Simulation summary

| formula | space group | system | functional | remark | result |
|---|---|---|---|---|---|
| cubic Rh2ZnGe | Fm-3m | - | hybrid DFT (HSE06) | - | N(E) within ~0.2 eV of EF 0.274 states/eV per atom; Fermi-surface average of vF 6.158 10⁵ m/s |
| gamma-zirconium monohydride(101) surface | - | d_slab = 5.4 Å | WC | - | N(E) within ~0.2 eV of EF 1.060 states/eV per atom |
| orthorhombic Ta4TiC5 | Immm | - | GAM | - | N(E) within ~0.2 eV of EF 0.298 states/eV per atom |
| tetragonal HfPt2(101) surface | I4/mmm | d_slab = 12.7 Å | mBEEF | - | N(E) within ~0.2 eV of EF 0.452 states/eV per atom |
| tetragonal La6ZnIn(100) surface | I4/mmm | d_slab = 13.2 Å | DFT (LDA) | - | N(E) within ~0.2 eV of EF 1.197 states/eV per atom |
| tetragonal La2InGa | P4/mmm | - | optB88-vdW | - | N(E) within ~0.2 eV of EF 0.607 states/eV per atom; Fermi-surface average of vF 3.161 10⁵ m/s |
| rhombohedral Sn3BiTe4 | R-3m | - | hybrid DFT (HSE06) | - | N(E) within ~0.2 eV of EF 0.503 states/eV per atom |
| monoclinic Ce2Br5(001) surface | P21/m | d_slab = 13.4 Å | PBEsol+SOC | - | N(E) within ~0.2 eV of EF 1.911 states/eV per atom; largest single-site spin moment (m_max) 1.215 μB; maximum absolute local orbital moment 0.941 μB |
| NbIr | - | (001) slab, thickness: approx. 10 Å | hybrid DFT (HSE06) | - | N(E) within ~0.2 eV of EF 0.558 states/eV per atom |
| cubic IrCoCuAl(110) surface | F-43m | d_slab = 8.2 Å | DFT (r2SCAN) | - | N(E) within ~0.2 eV of EF 0.563 states/eV per atom; spin polarisation near the Fermi level -23.70 %; largest single-site spin moment (m_max) 2.003 μB |
| rhombohedral V3Mo3Si2(10-10) surface | R32 | d_slab = 9.7 Å | HSE12s | - | N(E) within ~0.2 eV of EF 0.541 states/eV per atom |
| CrAl | - | (110) film, about 11 Å thick | DFT (PBEsol) | doubtful | N(E) within ~0.2 eV of EF 0.801 states/eV per atom; spin polarisation near the Fermi level 1.46 %; largest single-site spin moment (m_max) 2.203 μB |
| tetragonal LaFeIrSi2 | I-4m2 | - | r2SCAN+rVV10 | - | N(E) within ~0.2 eV of EF 0.497 states/eV per atom |
| monoclinic MgIrO4(001) surface | P21/c | d_slab = 7.5 Å | DFT (r2SCAN) | - | N(E) within ~0.2 eV of EF 0.680 states/eV per atom |
| tetragonal TiIr2In(110) surface | P4/mmm | d_slab = 10.5 Å | hybrid DFT (HSE06) | - | N(E) within ~0.2 eV of EF 0.465 states/eV per atom |
| hexagonal V2ZnN(10-10) surface | P63/mmc | d_slab = 7.4 Å | DFT (r2SCAN) | - | N(E) within ~0.2 eV of EF 0.772 states/eV per atom |
| tetragonal Ta4AlGe | I422 | - | DFT (PBEsol) | - | N(E) within ~0.2 eV of EF 0.603 states/eV per atom; polycrystalline shear modulus in the Voigt-Reuss-Hill approximation 112.2 GPa; isotropic Young's modulus in the Voigt–Reuss–Hill (VRH) scheme 284.4 GPa; elastic tensor component C11 307.0 GPa; elastic tensor component C12 171.7 GPa; elastic tensor component C13 132.9 GPa |
| BaCd | - | (110) slab, ~9 Å thick, outermost Ba replaced by Sr | DFT (PBEsol) | - | N(E) within ~0.2 eV of EF 0.844 states/eV per atom |
| tetragonal CaAu2Si2 | I4/mmm | - | hybrid DFT (HSE06) | - | N(E) within ~0.2 eV of EF 0.223 states/eV per atom |
| monoclinic PdZrMoSe6 | Cm | two-dimensional (2D) nanosheet, number of layers: 1 | r2SCAN+D3(BJ) | - | N(E) within ~0.2 eV of EF 0.290 states/eV per atom |
| hexagonal NbAu2 | P6/mmm | - | DFT (r2SCAN) | - | N(E) within ~0.2 eV of EF 0.285 states/eV per atom; Fermi-surface average of vF 6.602 10⁵ m/s |
| U2SbN2 | I4/mmm | (100) surface, 3.8 Å film | DFT (PBEsol) | - | N(E) within ~0.2 eV of EF 1.629 states/eV per atom; spin polarisation near the Fermi level 92.95 %; largest single-site spin moment (m_max) 1.075 μB |
| ZrWO4 | I41/amd | (110) surface, 5.2 Å film | r2SCAN+rVV10 | - | N(E) within ~0.2 eV of EF 0.212 states/eV per atom |
| monoclinic NiV2Se4(010) surface | C2/m | d_slab = 6.7 Å | DFT (LDA) | - | N(E) within ~0.2 eV of EF 0.898 states/eV per atom |
| tetragonal Au2Zn2In | P4/mbm | - | hybrid DFT (HSE06) | - | N(E) within ~0.2 eV of EF 0.218 states/eV per atom |
| tetragonal V5Cr4(110) surface | I4/mmm | d_slab = 12.3 Å | DFT (PBEsol) | - | N(E) within ~0.2 eV of EF 1.042 states/eV per atom |
| Pd7Ni5 | - | (100) slab, ~11 Å thick, outermost Ni replaced by Au | DFT (LDA) | - | N(E) within ~0.2 eV of EF 1.612 states/eV per atom; spin polarisation near the Fermi level -67.52 %; largest single-site spin moment (m_max) 0.822 μB |
| monoclinic Y3Sc7 | C2/m | - | DFT (r2SCAN) | - | N(E) within ~0.2 eV of EF 1.834 states/eV per atom |
| cubic NiCd3 | Pm-3m | - | DFT (r2SCAN) | - | N(E) within ~0.2 eV of EF 0.411 states/eV per atom; Fermi-surface average of vF 8.741 10⁵ m/s |
| Sr2O5I | C2 | (100) surface, 9.1 Å film | DFT (PBEsol) | - | N(E) within ~0.2 eV of EF 0.524 states/eV per atom |
| Zr5Ru | P4/mmm | (110) surface, 9.2 Å film | DFT (LDA) | - | N(E) within ~0.2 eV of EF 1.169 states/eV per atom |
| monoclinic NiCu(001) surface | C2/m | d_slab = 8.5 Å | DFT (PBEsol) | - | N(E) within ~0.2 eV of EF 1.241 states/eV per atom; largest single-site spin moment (m_max) 0.331 μB |